We ran DFT (r2SCAN) on Sm₃Ru₂GaGe₂ in Cmcm and found that its shear modulus is 43 GPa and its Young's modulus is 111 GPa. We ran the study of adsorption in BEEF-vdW (on RPBE's structures) on the (1 0 1) face of Rh₂SiAs in Pmn2₁ (slab: large) and found that its spread of the adsorption energy of H over BEEF-vdW's ensemble is 0.07 eV, its spread of the adsorption energy of S over BEEF-vdW's ensemble is 0.08 eV and its spread of the adsorption energy of H less that of S over BEEF-vdW's ensemble is 0.06 eV. We ran r²SCAN+rVV10 on the (10-10) face of CaInPTe in P6₃mc (remark: may be polar) and found that its surface energy is 0.87 J/m². We ran DFT (LDA) on Ir₃PdSn₄ in P2₁/c and found that its magnetic moment is 0.00 μB per atom.